AlSc₃N₄(010) surface (C2/m), slab thickness = 6.2 Å
functional: PBEsol
theoretical E_gap: 0.96 eV